Computed values

Zr3CuAl3Si2 (P31m, #157) by optB88-vdW => DOS near E_F (about ±0.4 eV) 0.393 states/eV per atom
Ti4P3 (I-43d, #220) by BLYP => DOS near E_F (about ±0.4 eV) 0.740 states/eV per atom
In2Pd4SnSbBi2 (Cm, #8) by DFT (LDA) => DOS near E_F (about ±0.4 eV) 0.399 states/eV per atom
Pt3Si (Pnma), Al substituting for Si, 1 in 8 by DFT-PBEsol => DOS near E_F (about ±0.4 eV) 0.341 states/eV per atom
Ti12PtIn3 (P4/mmm), neutral Pt-on-In antisite (site 2 of 2), 32-atom cell by DFT-r2SCAN => DOS near E_F (about ±0.4 eV) 1.300 states/eV per atom
gamma TiAl, Rh incorporated on the Ti sublattice (Rh_Ti), 1 in 16 by DFT-HSE06 => DOS near E_F (about ±0.4 eV) 0.564 states/eV per atom
TiNb2Zn6 (P6/mmm) by vdW-DF-cx => DOS near E_F (about ±0.4 eV) 0.623 states/eV per atom
MoNi3 (P63/mmc), Re substituting for Mo, 1 in 6 by DFT-r2SCAN => DOS near E_F (about ±0.4 eV) 1.054 states/eV per atom
TiF3 (Pm-3m), Zr substituting for Ti, 1 in 8 by TM => DOS near E_F (about ±0.4 eV) 0.511 states/eV per atom, spin polarisation of the electronic states near the Fermi level 98.82 %, net spin magnetisation per cell 8 Bohr magnetons, maximum spin magnetic moment on a single atom 1.064 Bohr magnetons
Ca3Ni8In (R3m), Mn substituting for Ni (site 3 of 4), 12.5% Mn by DFT-r2SCAN => DOS near E_F (about ±0.4 eV) 0.647 states/eV per atom, spin polarisation of the electronic states near the Fermi level -19.28 %, net spin magnetisation per cell 4.808 Bohr magnetons, maximum spin magnetic moment on a single atom 3.659 Bohr magnetons
B2 RuAl (Pm-3m), Pt substituting for Al, 1 in 16 by DFT-r2SCAN => DOS near E_F (about ±0.4 eV) 0.754 states/eV per atom
ZrWTa2C4 (P-1, #2) by r2SCAN+rVV10 => DOS near E_F (about ±0.4 eV) 0.344 states/eV per atom
Ti2TaNi (P4/mmm) by DFT-r2SCAN => DOS near E_F (about ±0.4 eV) 0.919 states/eV per atom
TaMo3S3Se5 (P3m1, #156) by DFT (LDA) => DOS near E_F (about ±0.4 eV) 0.234 states/eV per atom
SrCa2Ga2 (I4/mmm), Ba substituting for Sr, 1 in 5 by DFT-HSE06 => DOS near E_F (about ±0.4 eV) 0.642 states/eV per atom
YAg5 (F-43m, #216), Pt incorporated on the Ag sublattice (Pt_Ag) (6-fold site), 1 in 20 by HSEsol => DOS near E_F (about ±0.4 eV) 0.409 states/eV per atom
Sc2Nb2Fe2SiGe3 (Cm) by DFT-r2SCAN => DOS near E_F (about ±0.4 eV) 0.664 states/eV per atom, alloy formation enthalpy from the C2/m parent compounds ScNbFeSi2 and ScNbFeGe2 -30.41 meV/atom
AgIn3Sn2S8 (R3m, #160) by DFT-r2SCAN => DOS near E_F (about ±0.4 eV) 0.083 states/eV per atom
SrGaSi (P-6m2, #187) by TASK => DOS near E_F (about ±0.4 eV) 0.277 states/eV per atom
ScFe2SnO6 (R3, #146), Sb incorporated on the Sn sublattice (Sb_Sn), 1 in 4 by r2SCAN+rVV10 => DOS near E_F (about ±0.4 eV) 0.337 states/eV per atom, spin polarisation of the electronic states near the Fermi level -7.24 %, net spin magnetisation per cell 0.108 Bohr magnetons, maximum spin magnetic moment on a single atom 3.889 Bohr magnetons
EuRhAl4Si2 (P4/mmm, #123), neutral Rh-site vacancy (V_Rh), 32-atom cell by DFT-PBEsol => DOS near E_F (about ±0.4 eV) 0.556 states/eV per atom, spin polarisation of the electronic states near the Fermi level 41.99 %, net spin magnetisation per cell 27.61 Bohr magnetons, maximum spin magnetic moment on a single atom 6.744 Bohr magnetons
HfRuCo2B (P2/m, #10), Al incorporated on the B sublattice (Al_B), 1 in 6 by DFT-PBEsol (remark: doubtful: the average over energy may be far from the value at the Fermi level itself, and can even change the other way) => DOS near E_F (about ±0.4 eV) 0.538 states/eV per atom, spin polarisation of the electronic states near the Fermi level -27.06 %
BaCuGe3 (I4mm), La substituting for Ba, 1 in 5 by MS-B86bl => DOS near E_F (about ±0.4 eV) 0.285 states/eV per atom
In2Al2N3Sb (Pm, #6) by DFT-HSE06 => DOS near E_F (about ±0.4 eV) 0.105 states/eV per atom